DFT results

At the HSE06 level, a C interstitial (C_{i}) in monoclinic hafnium dioxide [P21/c, #14] (charge +1, spin 1/2, about C1 symmetry, nucleus: O with 4 Hf at 2.08 to 2.24 Å, 2.54 Å from the atom with the most spin) shows a smallest-magnitude principal value of the ¹⁷O hyperfine tensor of -14.9 MHz, a ¹⁷O HFC principal value Aii (second largest in magnitude) of -15.0 MHz, an oxygen-17 hyperfine interaction tensor eigenvalue farthest from zero of -24.2 MHz and a core-polarization contribution to the ¹⁷O isotropic hyperfine coupling constant of 2.10 MHz.
According to ωB97X-D3(BJ), the entrance-channel complex of the gas-phase BBr3 + HCOOH → BBr2OCHO + HBr protolysis (singlet spin state) has a molar entropy at 298 K and 1 bar referenced to the isolated reactants of -164.7 J/(mol K) and a sum of Hirshfeld charges on the atoms of the first reactant of -0.34 e.
According to ωB97M(2)//PBE0-D3(BJ), the gas-phase reaction SiH3(NMe2) + NH3 → SiH2(NH2)(NMe2) + H2 (remark: not checked against measurements; the barrier from the reactants' complex may be much higher) has an apparent enthalpy barrier of the single step at 298 K, relative to infinitely separated reactants of 151.7 kJ mol⁻¹.
According to B3LYP-D4/C-PCM with no outer waters, aqueous-phase C6H6N3⁺ (singlet, protonated at ring N ×2; ligand, in any protonation state: benzotriazole) has a bond distance d(N–H) for the H with the most positive atomic charge of 1.024 angstrom and a vibrational zero-point energy of 315.8 kJ mol⁻¹.
According to transition-state theory with Eckart tunneling on r²SCAN-D4//ωB97X-D3(BJ), the gas-phase addition MoO2Cl2 + H2 → MoH(O)(OH)Cl2 (remark: not checked against measurements; may be far slower at low pressure) has a log₁₀[k∞(100 °C)/(cm³ molec⁻¹ s⁻¹)] of -34.3, a log₁₀[k∞(200 °C)/(cm³ molec⁻¹ s⁻¹)] of -29.9, a log₁₀[k∞(300 °C)/(cm³ molec⁻¹ s⁻¹)] of -26.8 and a log₁₀[k∞(400 °C)/(cm³ molec⁻¹ s⁻¹)] of -24.6.
According to harmonic transition-state theory on RPBE//rev-vdW-DF2, the reaction MoOBr2* → MoBr2* + O* on Si-terminated Mo5Si3(110) (remark: the saddle has no imaginary mode on a rigid slab; the barrier may be too low, as DFT didn't follow the whole path) has a log10(kf/s⁻¹) at 200 °C of 13.0, a log10(kf/s⁻¹) at 300 °C of 13.1, a log10(kf/s⁻¹) at 400 °C of 13.1 and a log10 kb (s⁻¹ per site, unit coverages) at 300 °C of 7.2.
At the HSE06-D3(BJ)//r²SCAN+rVV10 level, the reaction N-AlMe(OiPr)* + NH2 → N-AlMe(OCMe2)* + NH3 (hydrogen abstraction by a radical; following N-H* + AlMe2(OiPr) → N-AlMe(OiPr)* + CH4; the grafted Al is bonded to one N and one NH2 of the surface) on AlN (10-10) facet with one Al–NH2 bond per top Al and one N–H bond per top N (0.93 nm² supercell) shows a theoretical initial band gap Eg of the thin slab with its surface states of 4.92 eV, a pre-reaction HOMO level of the slab relative to E_vac of -5.89 eV, a lowest unoccupied energy level of the starting slab with respect to vacuum of -0.97 eV, a theoretical energy gap of the reacted thin slab including surface states once any gaseous product has left of 2.83 eV, a highest occupied orbital energy E_HOMO of the reacted slab (vacuum level at zero, any gaseous product desorbed) of -3.98 eV and an E_LUMO − E_vac of the slab after reaction, with any gaseous byproduct removed of -1.15 eV.
At the ωB97M-V//ωB97X-D3(BJ) level, gaseous Cr(CO)3 (name: tricarbonylchromium) (remark: a ground state's spin is unsure) shows a C(2p) character of the attached electron's orbital at the anion's equilibrium geometry of 62 %, an O(2p) character of the attached electron's orbital at the anion's equilibrium geometry of 20 %, a proportion of the added electron's orbital lying outside the occupied shells of the free atoms at the optimized anion geometry of 18 % and an rms radius of the added electron's orbital at the anion equilibrium geometry of 2.4 angstrom.
At the r²SCAN on r²SCAN+rVV10 geometries level, the 180° wall between polar domains on the (10-10) plane of wurtzite Al0.750Ga0.250N (zigzag inversion domain boundary (IDB*), single random configuration of 216 sites) (remark: not checked against measurements) shows a DW energy of 269 mJ/m² and an average domain wall migration barrier per unit area for a one-step advance of a flat wall of 563 mJ/m².
According to scalar-relativistic r²SCAN, an isolated pair of neutral Xe and Pt atoms (lowest electronic state found, the interaction energy over the bare nuclei's repulsion) (remark: not checked against measurements) has a screening function at r = 0.4 Å of 0.0587, a screening function at r = 0.45 Å of 0.0461, a screening function at r = 0.5 Å of 0.0371, a screening function at r = 0.6 Å of 0.0249, a screening function at r = 0.7 Å of 0.0168 and a screening function at r = 0.8 Å of 0.0115.
According to rev-vdW-DF2 on r²SCAN+rVV10 geometries, one Ni atom on free-standing monolayer 1T-HfSe2 with one Se vacancy in the upper face (remark: the same calculation in r2SCAN+rVV10 missed its lab check) has a binding energy at the most stable site, relative to the free atom (positive = bound) of 4.71 eV, a penetration transition-state energy vs. free atom of -3.51 eV, a ΔE at the most stable site, relative to an adatom on the defect-free sheet of -0.45 eV and an energy at the through-sheet saddle point with respect to an adatom on the defect-free sheet of 0.75 eV.
According to RPBE-D3//r²SCAN+rVV10, N2O on hydroxylated wurtzite ZnO(0001) (5.6 bridging OH/nm²) (not dissociated, surface concentration 0.92E14 cm-2) (remark: not checked against measurements; the slab has an unscreened polarization field) has a binding energy to the surface (negative if bound) of -0.27 eV.
At the PBEsol on HSE06 geometries level, Ir on Si's site in α-quartz SiO2 [P3221] (charge -3, spin 1, about C1 symmetry, nucleus: Si with 4 O at 1.56 to 1.65 Å, 3.36 Å from the atom with the most spin) (remark: the ground state is unsure) shows a local spin population from Voronoi analysis of 0.015 electrons.
According to transition-state theory on optB88-vdW//r²SCAN+rVV10, the reaction Mo(C6H6)2 → C12H11Mo* + H* (by C-H scission) at a full inhibitor layer of butanethiol (bound by BuSH → C4H9* + S* + ½ H2; 2.7 per nm²) on bare tungsten(110) (1.48 nm² supercell, gas pressure 10 Pa) (remark: not checked against measurements; from a constrained structure, not a true saddle; the inhibitors move aside, over an unknown barrier; the top may be a constrained point on the way into the layer; the true top may be higher; with estimated vibrations) has an Arrhenius activation energy for reaction from the adsorbed state (250 °C) of 1.41 eV, a base-10 logarithm of the unimolecular rate constant from the adsorbed state in s⁻¹ at 250 °C of -1.6 and a log10 of the back-reaction rate constant in s⁻¹ at 250 °C of 0.0.
According to PBEsol + Landauer transport, the asymmetric 51.7° grain boundary (6 -8 5)/(2 0 -1) (Σ25) in fluorite CoSi2 (remark: the same calculation in r2SCAN missed its lab check on pure metals' clean boundaries; may depend on the cell's size; may not be converged) has a Sharvin-corrected specific resistance of 1.99 fΩ m², an average electron reflection coefficient, incident from the (6 -8 5) grain of 62.4 %, an average electron reflection coefficient, incident from the (2 0 -1) grain of 61.5 % and a ballistic Landauer conductance per unit area of 0.3109 ×10¹⁵ S/m².
According to ωB97M-V//ωB97X-D3(BJ), gaseous ZnFCl (name: chlorofluorozinc) (remark: not checked against measurements) has an adiabatic ionization energy (AIE) of 12.01 eV, an EA_vert of 0.18 eV, an adiabatic electron affinity (EA_a) of 1.01 eV and a vertical detachment energy (VDE) of the anion of 2.25 eV.